La2GaMoO6 (P21/c, No. 14) was studied in r2SCAN, where its largest local moment equals 1.43 μ_B and its spontaneous magnetization equals 0.00 T.
Within r2SCAN+U+rVV10, Cs2FeCl4 (I4/mmm, No. 139) is found to have a largest local moment of 3.59 μ_B, a spontaneous magnetization of 0.00 T and an E(lowest non-FM order) − E(FM) of -37 meV per magnetic atom.
BaPbBr4 (P2/c, No. 13) was studied in r2SCAN+rVV10, where its formation energy from the elements equals -1.77 eV/atom.
Within r2SCAN, CaO (P42/mnm) is found to have a calculated minimum vertical gap between the valence and conduction bands of 3.55 eV. In the lab, CaO (NaCl type, Fm-3m) shows a smallest direct gap of 6.88 eV (single crystal, 2 K, direct gap at X point).
Within r2SCAN+rVV10, zirconium(II) bromide (Pmn21, No. 31) is found to have a magnetic moment of 0.00 Bohr magnetons per atom.
Hf2Ta3C5 (I4/mmm, No. 139) was studied in r2SCAN, where its bulk modulus K equals 302 GPa.
Within r2SCAN+U, cubic CaMn7O12 is found to have a largest local moment of 3.45 μ_B, a spontaneous magnetization of 1.56 T, an absolute DOS spin polarization at EF of 100 % and an E(lowest non-FM order) − E(FM) of 45 meV per magnetic atom.
Within PBE0, potassium vanadium trifluoride (R-3m, No. 166) is found to have a magnetic moment of 0.00 Bohr magnetons per atom.